Calculations on P on S's site beside a vacancy of S across the layer in free-standing monolayer 2H-WS2 with r²SCAN+rVV10 (remark: a lower bound, as the guest's own compounds aren't counted; not checked against measurements) yield a charge-neutral formation energy, W-rich limit, P from black phosphorus of 2.57 eV and a charge-neutral formation energy, S-rich limit, P from black phosphorus of 5.12 eV.

Calculations on substitutional NH2 on the S site in a freestanding 2H-MoS2 monolayer with rev-vdW-DF2 (remark: a lower bound, as the guest's own compounds aren't counted; not checked against measurements) yield a formation energy for q = 0, Mo-rich, with μ_N set by N2 gas and μ_H by H2 gas of 0.14 eV and a formation energy for q = 0, S-rich, with μ_N set by N2 gas and μ_H by H2 gas of 1.47 eV.

With r²SCAN+rVV10, we obtain for C on B's site in free-standing monolayer h-BN (remark: not checked against measurements) a formation energy when neutral (from graphite and α-B) of 4.47 eV.

Calculations on Ta on W's site beside an adatom of H in free-standing monolayer 2H-WSe2 with r²SCAN+rVV10 (remark: the same atoms are lower as another defect; not checked against measurements) yield a formation energy when neutral (from bcc Ta, H2 gas and bcc W) of -0.15 eV.